Relaxed structures from a DFT study of these cases:
- a 2-atom Zn cluster on 4H-SiC(0001), with one H on each top Si atom
- a single Zn adatom on 4H-SiC(0001), with one H on each top Si atom
- a 3-atom Zn cluster on 4H-SiC(0001), with one H on each top Si atom
- a 4-atom Zn cluster on 4H-SiC(0001), with one H on each top Si atom
- a 5-atom Zn cluster on 4H-SiC(0001), with one H on each top Si atom
- a 6-atom Zn cluster on 4H-SiC(0001), with one H on each top Si atom

They can include metastable forms and reference structures, such as a clean host or a free molecule. Learned potentials proposed many of the starting structures, and made any amorphous part.

A slab (C48H24Si48Zn5), relaxed in r2SCAN+rVV10 with the first 36 atoms held:
125
Lattice="10.6518 0 0 -5.3259 9.2248 0 0 0 29.3" pbc="T T F"
H 0 0 2
H 5.326 0 2
H 2.663 1.537 2
H 7.989 1.537 2
H 0 3.075 2
H 5.326 3.075 2
H -2.663 4.612 2
H 2.663 4.612 2
H 0 6.15 2
H 5.326 6.15 2
H -2.663 7.687 2
H 2.663 7.687 2
C 0 0 3.098
C 5.326 0 3.098
C 2.663 1.537 3.098
C 7.989 1.537 3.098
C 0 3.075 3.098
C 5.326 3.075 3.098
C -2.663 4.612 3.098
C 2.663 4.612 3.098
C 0 6.15 3.098
C 5.326 6.15 3.098
C -2.663 7.687 3.098
C 2.663 7.687 3.098
Si 3.551 0 3.729
Si 8.876 0 3.729
Si 0.888 1.537 3.729
Si 6.214 1.537 3.729
Si -1.775 3.075 3.729
Si 3.551 3.075 3.729
Si 0.888 4.612 3.729
Si 6.214 4.612 3.729
Si -1.775 6.15 3.729
Si 3.551 6.15 3.729
Si -4.438 7.687 3.729
Si 0.888 7.687 3.729
C 3.551 0 5.617
C 8.877 0 5.616
C 0.888 1.538 5.617
C 6.214 1.537 5.617
C -1.775 3.075 5.617
C 3.551 3.075 5.617
C 0.888 4.612 5.617
C 6.214 4.613 5.616
C -1.775 6.15 5.617
C 3.551 6.15 5.616
C -4.438 7.687 5.617
C 0.887 7.687 5.617
Si 0 0 6.245
Si 5.326 0 6.246
Si 2.663 1.537 6.246
Si 7.989 1.537 6.245
Si 0 3.075 6.245
Si 5.326 3.075 6.245
Si -2.663 4.612 6.245
Si 2.663 4.612 6.245
Si 0 6.149 6.246
Si 5.326 6.149 6.245
Si -2.663 7.687 6.246
Si 2.663 7.687 6.245
C 0.001 0 8.128
C 5.326 -0.001 8.13
C 2.664 1.538 8.13
C 7.989 1.536 8.127
C 0.001 3.075 8.128
C 5.326 3.075 8.128
C -2.662 4.613 8.129
C 2.663 4.612 8.128
C 0 6.15 8.129
C 5.327 6.15 8.128
C -2.663 7.688 8.131
C 2.663 7.687 8.128
Si 1.774 0.001 8.764
Si 7.102 -0.001 8.763
Si -0.888 1.538 8.763
Si 4.439 1.538 8.764
Si 1.775 3.075 8.764
Si 7.102 3.074 8.762
Si -0.887 4.611 8.764
Si 4.438 4.612 8.762
Si -3.551 6.149 8.763
Si 1.775 6.149 8.764
Si -0.888 7.686 8.764
Si 4.439 7.687 8.761
C 1.775 0 10.658
C -0.888 1.538 10.653
C 4.439 1.538 10.659
C 1.775 3.074 10.656
C 7.102 3.074 10.652
C -0.887 4.612 10.656
C 4.437 4.613 10.652
C -3.551 6.149 10.657
C 1.775 6.149 10.656
C -0.888 7.687 10.659
C 4.44 7.685 10.65
C 1.776 9.223 10.656
Si 5.328 0 11.268
Si 10.647 0 11.269
Si 2.662 1.539 11.275
Si 7.99 1.538 11.274
Si 0 3.074 11.274
Si 5.328 3.078 11.271
Si -2.662 4.609 11.271
Si 2.663 4.612 11.275
Si 0.001 6.148 11.274
Si 5.325 6.149 11.273
Si -2.665 7.687 11.268
Si 2.666 7.685 11.268
H 5.325 0.001 12.771
H 2.66 1.537 12.769
H 7.99 1.534 12.765
H 0 3.071 12.764
H 5.327 3.081 12.764
H 2.665 4.612 12.765
H 7.986 4.61 12.764
H -0.002 6.154 12.767
H 5.329 6.15 12.765
H -2.662 7.687 12.771
H 2.67 7.69 12.762
H 5.321 9.223 12.761
Zn 4.936 1.314 15.035
Zn -1.099 7.922 14.952
Zn -3.591 9.053 15.047
Zn -3.237 6.407 15.058
Zn 1.434 8.596 15.094

A slab (C48H24Si48Zn5), relaxed in r2SCAN+rVV10 with the first 36 atoms held:
125
Lattice="10.6518 0 0 -5.3259 9.2248 0 0 0 29.3" pbc="T T F"
H 0 0 2
H 5.326 0 2
H 2.663 1.537 2
H 7.989 1.537 2
H 0 3.075 2
H 5.326 3.075 2
H -2.663 4.612 2
H 2.663 4.612 2
H 0 6.15 2
H 5.326 6.15 2
H -2.663 7.687 2
H 2.663 7.687 2
C 0 0 3.098
C 5.326 0 3.098
C 2.663 1.537 3.098
C 7.989 1.537 3.098
C 0 3.075 3.098
C 5.326 3.075 3.098
C -2.663 4.612 3.098
C 2.663 4.612 3.098
C 0 6.15 3.098
C 5.326 6.15 3.098
C -2.663 7.687 3.098
C 2.663 7.687 3.098
Si 3.551 0 3.729
Si 8.876 0 3.729
Si 0.888 1.537 3.729
Si 6.214 1.537 3.729
Si -1.775 3.075 3.729
Si 3.551 3.075 3.729
Si 0.888 4.612 3.729
Si 6.214 4.612 3.729
Si -1.775 6.15 3.729
Si 3.551 6.15 3.729
Si -4.438 7.687 3.729
Si 0.888 7.687 3.729
C 3.551 0 5.617
C 8.877 0 5.617
C 0.888 1.538 5.617
C 6.214 1.537 5.617
C -1.775 3.075 5.617
C 3.551 3.075 5.617
C 0.888 4.612 5.617
C 6.214 4.612 5.617
C 3.551 6.15 5.617
C -1.775 6.15 5.617
C -4.438 7.687 5.617
C 0.888 7.687 5.617
Si 0 0 6.245
Si 5.326 -0.001 6.245
Si 2.663 1.537 6.245
Si 7.989 1.537 6.245
Si 0 3.075 6.246
Si 5.326 3.075 6.245
Si -2.663 4.612 6.245
Si 2.663 4.612 6.245
Si 0 6.149 6.245
Si 5.326 6.149 6.245
Si -2.663 7.687 6.246
Si 2.663 7.687 6.245
C 0.001 0 8.129
C 5.326 -0.001 8.128
C 2.663 1.537 8.129
C 7.989 1.537 8.128
C 0 3.075 8.13
C 5.326 3.075 8.128
C -2.663 4.612 8.129
C 2.663 4.612 8.129
C -0.001 6.149 8.129
C 5.326 6.149 8.129
C -2.663 7.687 8.13
C 2.663 7.687 8.128
Si 1.775 0 8.765
Si 7.101 0 8.762
Si -0.888 1.537 8.764
Si 4.438 1.537 8.763
Si 1.775 3.075 8.764
Si 7.102 3.075 8.762
Si -0.888 4.612 8.765
Si 4.438 4.612 8.762
Si -3.551 6.15 8.764
Si 1.775 6.149 8.762
Si -0.888 7.687 8.764
Si 4.439 7.687 8.762
C 1.775 0 10.658
C 7.101 0 10.653
C -0.888 1.537 10.656
C 4.437 1.537 10.653
C 1.775 3.074 10.658
C 7.102 3.075 10.653
C -0.888 4.612 10.658
C 4.438 4.612 10.656
C -3.551 6.149 10.658
C 1.774 6.149 10.652
C -0.888 7.687 10.656
C 4.439 7.687 10.652
Si 5.326 0 11.271
Si 10.651 -0.001 11.274
Si 2.664 1.537 11.274
Si 7.988 1.537 11.271
Si -0.001 3.074 11.274
Si 5.327 3.073 11.268
Si 2.662 4.614 11.269
Si 7.988 4.611 11.274
Si 0.001 6.15 11.273
Si 5.325 6.151 11.269
Si -2.662 7.687 11.275
Si 2.663 7.687 11.267
H 5.327 0.002 12.763
H 2.668 1.539 12.765
H 7.987 1.537 12.763
H -0.002 3.072 12.765
H 5.327 3.072 12.761
H 2.664 4.619 12.764
H 7.984 4.609 12.765
H 0.005 6.152 12.765
H 5.319 6.152 12.764
H -2.66 7.687 12.765
H 2.666 7.682 12.757
H 5.32 9.221 12.765
Zn 4.486 4.562 15.153
Zn 8.423 0.115 15.468
Zn 0.906 8.037 15.477
Zn 3.146 6.766 15.589
Zn 2.33 8.149 17.625

A slab (C48H24Si48Zn5), relaxed in r2SCAN+rVV10 with the first 36 atoms held:
125
Lattice="10.6518 0 0 -5.3259 9.2248 0 0 0 29.3" pbc="T T F"
H 0 0 2
H 5.326 0 2
H 2.663 1.537 2
H 7.989 1.537 2
H 0 3.075 2
H 5.326 3.075 2
H -2.663 4.612 2
H 2.663 4.612 2
H 0 6.15 2
H 5.326 6.15 2
H -2.663 7.687 2
H 2.663 7.687 2
C 0 0 3.098
C 5.326 0 3.098
C 2.663 1.537 3.098
C 7.989 1.537 3.098
C 0 3.075 3.098
C 5.326 3.075 3.098
C -2.663 4.612 3.098
C 2.663 4.612 3.098
C 0 6.15 3.098
C 5.326 6.15 3.098
C -2.663 7.687 3.098
C 2.663 7.687 3.098
Si 3.551 0 3.729
Si 8.876 0 3.729
Si 0.888 1.537 3.729
Si 6.214 1.537 3.729
Si -1.775 3.075 3.729
Si 3.551 3.075 3.729
Si 0.888 4.612 3.729
Si 6.214 4.612 3.729
Si -1.775 6.15 3.729
Si 3.551 6.15 3.729
Si -4.438 7.687 3.729
Si 0.888 7.687 3.729
C 3.551 0 5.617
C 8.877 0 5.617
C 0.888 1.538 5.617
C 6.214 1.537 5.617
C -1.775 3.075 5.617
C 3.551 3.075 5.617
C 0.888 4.612 5.617
C 6.214 4.612 5.617
C -1.775 6.15 5.617
C 3.551 6.15 5.617
C -4.438 7.688 5.617
C 0.888 7.687 5.617
Si 0.001 0 6.245
Si 5.326 0 6.246
Si 2.663 1.538 6.246
Si 7.989 1.537 6.245
Si 0 3.075 6.246
Si 5.327 3.075 6.245
Si -2.662 4.612 6.245
Si 2.663 4.612 6.245
Si 0 6.15 6.246
Si 5.327 6.15 6.245
Si -2.662 7.688 6.245
Si 2.663 7.687 6.245
C 0.001 0.001 8.128
C 5.326 0 8.129
C 2.664 1.538 8.13
C 7.989 1.538 8.129
C 0 3.075 8.129
C 5.326 3.075 8.128
C -2.662 4.612 8.129
C 2.663 4.612 8.128
C 0 6.15 8.129
C 5.327 6.15 8.127
C -2.662 7.688 8.129
C 2.663 7.687 8.128
Si 1.776 0 8.765
Si 7.101 0 8.763
Si -0.887 1.537 8.763
Si 4.439 1.538 8.764
Si 1.776 3.075 8.765
Si 7.101 3.075 8.764
Si -0.887 4.612 8.765
Si 4.438 4.612 8.762
Si -3.55 6.15 8.762
Si 1.776 6.149 8.763
Si -0.887 7.687 8.764
Si 4.439 7.688 8.761
C 1.776 0.001 10.658
C 7.102 0 10.656
C -0.887 1.538 10.656
C 4.439 1.538 10.657
C 1.776 3.075 10.658
C 7.101 3.076 10.656
C -0.887 4.612 10.657
C 4.438 4.611 10.652
C -3.549 6.149 10.653
C 1.776 6.149 10.656
C -0.887 7.687 10.657
C 4.439 7.688 10.651
Si -0.001 -0.001 11.273
Si 5.326 0 11.272
Si 2.664 1.538 11.275
Si 7.99 1.539 11.268
Si 0 3.075 11.275
Si 5.326 3.076 11.273
Si -2.663 4.613 11.275
Si 2.665 4.612 11.274
Si 0.001 6.15 11.274
Si 5.326 6.149 11.266
Si -2.664 7.686 11.272
Si 2.666 7.686 11.266
H 5.33 0.001 12.764
H 2.666 1.538 12.766
H 7.988 1.534 12.763
H -0.002 3.073 12.765
H 5.324 3.084 12.765
H -2.663 4.614 12.765
H 2.668 4.614 12.765
H 5.326 6.149 12.755
H 0.004 6.152 12.766
H -2.668 7.682 12.765
H 2.672 7.685 12.762
H 5.318 9.219 12.765
Zn 7.417 0.024 15.149
Zn 4.767 5.045 15.472
Zn 6.526 6.896 15.452
Zn 4.023 7.514 15.5
Zn 5.132 6.483 17.6

A slab (C48H24Si48Zn5), relaxed in PBEsol with the first 36 atoms held:
125
Lattice="10.6518 0 0 -5.3259 9.2248 0 0 0 29.3" pbc="T T F"
H 0 0 2
H 5.326 0 2
H 2.663 1.537 2
H 7.989 1.537 2
H 0 3.075 2
H 5.326 3.075 2
H -2.663 4.612 2
H 2.663 4.612 2
H 0 6.15 2
H 5.326 6.15 2
H -2.663 7.687 2
H 2.663 7.687 2
C 0 0 3.098
C 5.326 0 3.098
C 2.663 1.537 3.098
C 7.989 1.537 3.098
C 0 3.075 3.098
C 5.326 3.075 3.098
C -2.663 4.612 3.098
C 2.663 4.612 3.098
C 0 6.15 3.098
C 5.326 6.15 3.098
C -2.663 7.687 3.098
C 2.663 7.687 3.098
Si 3.551 0 3.729
Si 8.876 0 3.729
Si 0.888 1.537 3.729
Si 6.214 1.537 3.729
Si -1.775 3.075 3.729
Si 3.551 3.075 3.729
Si 0.888 4.612 3.729
Si 6.214 4.612 3.729
Si -1.775 6.15 3.729
Si 3.551 6.15 3.729
Si -4.438 7.687 3.729
Si 0.888 7.687 3.729
C 3.551 -0.001 5.617
C 8.877 0 5.617
C 0.888 1.536 5.617
C 6.215 1.538 5.617
C -1.774 3.075 5.617
C 3.551 3.075 5.617
C 0.887 4.612 5.617
C 6.214 4.613 5.618
C -1.775 6.15 5.617
C 3.55 6.15 5.617
C -4.438 7.686 5.618
C 0.887 7.687 5.617
Si 5.327 0.001 6.247
Si 2.664 1.537 6.246
Si 7.989 1.537 6.247
Si 0.001 3.074 6.247
Si 5.326 3.075 6.247
Si -2.663 4.612 6.247
Si 2.663 4.612 6.247
Si 0 6.15 6.247
Si 5.325 6.149 6.247
Si -2.663 7.687 6.247
Si 2.663 7.687 6.247
Si -5.326 9.224 6.247
C 5.327 0 8.131
C 2.663 1.536 8.131
C 7.99 1.538 8.131
C 0 3.074 8.131
C 5.326 3.076 8.132
C -2.662 4.612 8.132
C 2.662 4.612 8.132
C -0.001 6.15 8.132
C 5.326 6.149 8.133
C -2.663 7.686 8.132
C 2.662 7.687 8.132
C -5.325 9.223 8.132
Si 1.775 -0.001 8.766
Si 7.102 0 8.767
Si -0.887 1.536 8.766
Si 4.438 1.537 8.766
Si 1.776 3.074 8.767
Si 7.101 3.074 8.766
Si -0.887 4.611 8.767
Si 4.437 4.611 8.768
Si 1.775 6.15 8.768
Si 7.101 6.149 8.767
Si -0.887 7.688 8.767
Si 4.437 7.687 8.768
C 1.774 0 10.66
C 4.436 1.535 10.659
C 9.762 1.538 10.658
C 1.776 3.075 10.658
C 7.1 3.074 10.66
C -0.887 4.612 10.661
C 4.437 4.611 10.661
C -3.551 6.149 10.662
C 1.777 6.149 10.66
C -0.887 7.687 10.661
C 4.437 7.687 10.661
C 1.777 9.223 10.659
Si 5.328 0.002 11.278
Si 10.649 0.002 11.275
Si 2.662 1.538 11.278
Si 7.988 1.536 11.279
Si 0.002 3.072 11.277
Si 5.324 3.072 11.277
Si -2.663 4.61 11.269
Si 2.662 4.611 11.28
Si 0.002 6.149 11.277
Si 5.324 6.149 11.277
Si -2.663 7.688 11.269
Si 2.663 7.687 11.281
H 0.015 0.005 12.785
H 2.652 1.526 12.785
H 7.978 1.548 12.786
H -0.003 3.084 12.785
H 5.339 3.069 12.785
H -2.659 4.615 12.793
H 2.661 4.611 12.783
H -0.005 6.147 12.79
H 5.347 6.149 12.787
H -2.657 7.684 12.793
H 2.662 7.687 12.783
H -0.004 9.214 12.786
Zn -3.496 6.123 14.727
Zn -1.141 4.668 14.795
Zn -1.197 7.685 14.805
Zn 7.134 3.494 14.868
Zn -3.628 8.749 14.869

A slab (C48H24Si48Zn5), relaxed in rev-vdW-DF2 with the first 36 atoms held:
125
Lattice="10.6518 0 0 -5.3259 9.2248 0 0 0 29.3" pbc="T T F"
H 0 0 2
H 5.326 0 2
H 2.663 1.537 2
H 7.989 1.537 2
H 0 3.075 2
H 5.326 3.075 2
H -2.663 4.612 2
H 2.663 4.612 2
H 0 6.15 2
H 5.326 6.15 2
H -2.663 7.687 2
H 2.663 7.687 2
C 0 0 3.098
C 5.326 0 3.098
C 2.663 1.537 3.098
C 7.989 1.537 3.098
C 0 3.075 3.098
C 5.326 3.075 3.098
C -2.663 4.612 3.098
C 2.663 4.612 3.098
C 0 6.15 3.098
C 5.326 6.15 3.098
C -2.663 7.687 3.098
C 2.663 7.687 3.098
Si 3.551 0 3.729
Si 8.876 0 3.729
Si 0.888 1.537 3.729
Si 6.214 1.537 3.729
Si -1.775 3.075 3.729
Si 3.551 3.075 3.729
Si 0.888 4.612 3.729
Si 6.214 4.612 3.729
Si -1.775 6.15 3.729
Si 3.551 6.15 3.729
Si -4.438 7.687 3.729
Si 0.888 7.687 3.729
C 3.551 0 5.624
C 8.877 0 5.624
C 0.887 1.538 5.624
C 6.213 1.537 5.624
C -1.775 3.075 5.624
C 3.551 3.075 5.624
C 0.888 4.612 5.624
C 6.214 4.612 5.624
C -1.775 6.15 5.625
C 3.551 6.15 5.624
C -4.438 7.687 5.624
C 0.888 7.687 5.624
Si 0 0 6.259
Si 5.326 -0.001 6.259
Si 2.663 1.537 6.259
Si 7.989 1.537 6.259
Si 0 3.075 6.259
Si 5.326 3.075 6.259
Si -2.663 4.612 6.26
Si 2.663 4.612 6.259
Si 0 6.149 6.26
Si 5.327 6.15 6.259
Si -2.663 7.687 6.26
Si 2.663 7.687 6.259
C 0 0 8.149
C 2.662 1.537 8.149
C 7.988 1.537 8.149
C 0 3.075 8.149
C 5.326 3.074 8.149
C 2.664 4.612 8.149
C 5.326 6.15 8.15
C 2.664 7.687 8.149
C 0 9.224 8.149
C -2.663 4.612 8.15
C 0 6.149 8.15
C -2.663 7.687 8.15
Si 1.775 0 8.79
Si 7.102 -0.001 8.789
Si -0.888 1.538 8.788
Si 4.438 1.537 8.788
Si 1.776 3.075 8.789
Si 7.101 3.074 8.79
Si -0.887 4.612 8.79
Si 4.438 4.612 8.79
Si -3.55 6.15 8.79
Si 1.776 6.149 8.79
Si -0.888 7.687 8.79
Si 4.438 7.687 8.79
C 1.774 0.001 10.691
C -0.889 1.538 10.685
C 4.437 1.537 10.686
C 1.776 3.075 10.687
C 7.1 3.074 10.691
C -0.887 4.611 10.691
C 4.437 4.612 10.688
C -3.551 6.149 10.691
C 1.777 6.149 10.689
C -0.887 7.688 10.691
C 4.437 7.687 10.689
C 1.776 9.224 10.687
Si 5.328 0.002 11.312
Si 10.649 0.001 11.312
Si 2.663 1.539 11.314
Si 7.989 1.535 11.314
Si 0.002 3.072 11.312
Si 5.323 3.073 11.312
Si -2.663 4.611 11.31
Si 2.663 4.612 11.315
Si 0.002 6.149 11.313
Si 5.324 6.15 11.312
Si -2.663 7.688 11.31
Si 2.663 7.687 11.315
H 5.328 0.004 12.813
H 10.648 0.004 12.813
H 2.663 1.54 12.815
H 7.99 1.534 12.815
H 0.003 3.07 12.813
H 5.322 3.07 12.814
H -2.66 4.614 12.816
H 2.663 4.611 12.816
H 0.001 6.149 12.815
H 5.328 6.149 12.815
H -2.661 7.686 12.816
H 2.663 7.688 12.816
Zn -3.423 6.145 15.163
Zn 6.983 3.314 15.339
Zn -1.012 4.441 15.304
Zn -1.021 7.866 15.289
Zn -3.689 8.975 15.358

A slab (C48H24Si48Zn5), relaxed in PBEsol with the first 36 atoms held:
125
Lattice="10.6518 0 0 -5.3259 9.2248 0 0 0 29.3" pbc="T T F"
H 0 0 2
H 5.326 0 2
H 2.663 1.537 2
H 7.989 1.537 2
H 0 3.075 2
H 5.326 3.075 2
H -2.663 4.612 2
H 2.663 4.612 2
H 0 6.15 2
H 5.326 6.15 2
H -2.663 7.687 2
H 2.663 7.687 2
C 0 0 3.098
C 5.326 0 3.098
C 2.663 1.537 3.098
C 7.989 1.537 3.098
C 0 3.075 3.098
C 5.326 3.075 3.098
C -2.663 4.612 3.098
C 2.663 4.612 3.098
C 0 6.15 3.098
C 5.326 6.15 3.098
C -2.663 7.687 3.098
C 2.663 7.687 3.098
Si 3.551 0 3.729
Si 8.876 0 3.729
Si 0.888 1.537 3.729
Si 6.214 1.537 3.729
Si -1.775 3.075 3.729
Si 3.551 3.075 3.729
Si 0.888 4.612 3.729
Si 6.214 4.612 3.729
Si -1.775 6.15 3.729
Si 3.551 6.15 3.729
Si -4.438 7.687 3.729
Si 0.888 7.687 3.729
C 3.551 0 5.617
C 8.877 0 5.617
C 0.888 1.538 5.617
C 6.214 1.537 5.617
C -1.775 3.075 5.617
C 3.551 3.075 5.617
C 0.888 4.612 5.617
C 6.214 4.612 5.617
C -1.775 6.15 5.618
C 3.551 6.15 5.617
C -4.438 7.687 5.617
C 0.888 7.687 5.617
Si 0 0 6.247
Si 5.326 0 6.247
Si 2.663 1.538 6.247
Si 7.989 1.537 6.247
Si 0 3.075 6.247
Si 5.326 3.075 6.247
Si -2.663 4.612 6.247
Si 2.663 4.612 6.247
Si 0 6.15 6.247
Si 5.326 6.149 6.247
Si -2.663 7.688 6.247
Si 2.663 7.687 6.247
C 0 0 8.131
C 5.326 0 8.132
C 2.663 1.537 8.133
C 7.989 1.537 8.132
C 0 3.075 8.133
C 5.327 3.075 8.131
C -2.663 4.612 8.131
C 2.663 4.612 8.131
C 5.326 6.15 8.131
C 0 6.15 8.133
C -2.663 7.688 8.132
C 2.663 7.687 8.131
Si 1.775 0 8.768
Si 7.101 0 8.766
Si -0.887 1.537 8.767
Si 4.438 1.538 8.768
Si 1.776 3.075 8.768
Si 7.101 3.075 8.767
Si -0.888 4.612 8.768
Si 4.438 4.612 8.765
Si -3.55 6.15 8.766
Si 1.775 6.15 8.767
Si -0.888 7.687 8.768
Si 4.439 7.688 8.765
C 1.775 0 10.662
C 7.102 -0.001 10.66
C -0.887 1.537 10.661
C 4.439 1.538 10.661
C 1.776 3.075 10.661
C 7.101 3.076 10.661
C -0.888 4.612 10.661
C 4.438 4.613 10.656
C 1.776 6.15 10.661
C -3.55 6.15 10.658
C -0.888 7.688 10.662
C 4.439 7.688 10.656
Si 5.326 0.001 11.278
Si 2.663 1.538 11.278
Si 7.989 1.538 11.274
Si 0 3.075 11.278
Si 5.325 3.077 11.277
Si -2.663 4.614 11.279
Si 2.665 4.613 11.278
Si 0 6.15 11.278
Si 5.326 6.15 11.275
Si -2.664 7.686 11.278
Si 2.665 7.687 11.273
Si 5.325 9.224 11.278
H 5.339 0.002 12.784
H 2.663 1.537 12.782
H 7.983 1.528 12.783
H -0.001 3.074 12.781
H 5.321 3.087 12.783
H 2.674 4.616 12.783
H 7.983 4.618 12.783
H 0.001 6.149 12.781
H 5.323 6.151 12.78
H -2.672 7.68 12.785
H 2.674 7.688 12.783
H 5.319 9.214 12.784
Zn 7.42 0.008 15.072
Zn 6.522 6.894 15.43
Zn 4.764 5.036 15.455
Zn 4.016 7.506 15.498
Zn 5.143 6.467 17.587

A slab (C48H24Si48Zn5), relaxed in rev-vdW-DF2 with the first 36 atoms held:
125
Lattice="10.6518 0 0 -5.3259 9.2248 0 0 0 29.3" pbc="T T F"
H 0 0 2
H 5.326 0 2
H 2.663 1.537 2
H 7.989 1.537 2
H 0 3.075 2
H 5.326 3.075 2
H -2.663 4.612 2
H 2.663 4.612 2
H 0 6.15 2
H 5.326 6.15 2
H -2.663 7.687 2
H 2.663 7.687 2
C 0 0 3.098
C 5.326 0 3.098
C 2.663 1.537 3.098
C 7.989 1.537 3.098
C 0 3.075 3.098
C 5.326 3.075 3.098
C -2.663 4.612 3.098
C 2.663 4.612 3.098
C 0 6.15 3.098
C 5.326 6.15 3.098
C -2.663 7.687 3.098
C 2.663 7.687 3.098
Si 3.551 0 3.729
Si 8.876 0 3.729
Si 0.888 1.537 3.729
Si 6.214 1.537 3.729
Si -1.775 3.075 3.729
Si 3.551 3.075 3.729
Si 0.888 4.612 3.729
Si 6.214 4.612 3.729
Si -1.775 6.15 3.729
Si 3.551 6.15 3.729
Si -4.438 7.687 3.729
Si 0.888 7.687 3.729
C 3.551 0 5.625
C 8.876 0 5.625
C 0.888 1.538 5.624
C 6.214 1.537 5.625
C -1.775 3.075 5.625
C 3.551 3.075 5.624
C 0.887 4.612 5.624
C 6.214 4.612 5.624
C 3.551 6.15 5.624
C -1.776 6.15 5.624
C -4.438 7.687 5.624
C 0.887 7.687 5.624
Si 0 0 6.258
Si 5.326 0 6.26
Si 2.663 1.538 6.259
Si 7.989 1.537 6.26
Si 0 3.075 6.259
Si 5.326 3.075 6.259
Si -2.663 4.612 6.259
Si 2.663 4.612 6.258
Si 0 6.15 6.259
Si 5.326 6.15 6.258
Si -2.663 7.688 6.259
Si 2.662 7.687 6.259
C 0 0.001 8.148
C 2.663 1.538 8.15
C 0 3.075 8.15
C 5.326 3.075 8.149
C -2.663 4.612 8.149
C 2.662 4.612 8.149
C 5.326 6.15 8.148
C -0.001 6.15 8.149
C -2.663 7.688 8.149
C 2.662 7.687 8.149
C 5.326 0 8.15
C 7.989 1.537 8.15
Si 1.775 0 8.79
Si 7.101 0 8.79
Si -0.887 1.537 8.79
Si 4.438 1.538 8.789
Si 1.775 3.075 8.79
Si 7.101 3.075 8.789
Si -0.888 4.612 8.789
Si 4.438 4.612 8.786
Si -3.55 6.149 8.787
Si 1.775 6.15 8.789
Si -0.888 7.687 8.789
Si 4.438 7.688 8.786
C 1.774 0 10.69
C 7.101 0 10.693
C -0.889 1.538 10.689
C 4.438 1.538 10.689
C 1.775 3.074 10.69
C 7.101 3.075 10.688
C -0.888 4.612 10.688
C 4.437 4.613 10.684
C -3.55 6.149 10.686
C 1.774 6.15 10.689
C -0.888 7.688 10.689
C 4.437 7.689 10.683
Si 5.324 0 11.313
Si 10.65 -0.001 11.314
Si 2.663 1.538 11.314
Si 7.989 1.539 11.311
Si -0.001 3.075 11.314
Si 5.325 3.077 11.309
Si -2.663 4.613 11.312
Si 2.663 4.612 11.312
Si -0.001 6.15 11.313
Si 5.325 6.151 11.305
Si -2.664 7.687 11.312
Si 2.665 7.686 11.31
H 5.324 -0.001 12.815
H 2.665 1.538 12.815
H 7.99 1.542 12.813
H -0.001 3.074 12.814
H 5.319 3.089 12.811
H -2.661 4.612 12.813
H 2.666 4.612 12.812
H -0.004 6.145 12.813
H 5.32 6.157 12.805
H -2.668 7.683 12.814
H 2.675 7.681 12.813
H 5.318 9.219 12.815
Zn 2.054 9.158 15.375
Zn 4.896 4.64 15.48
Zn 6.76 6.611 15.491
Zn 4.134 7.228 15.839
Zn 5.486 5.946 17.805
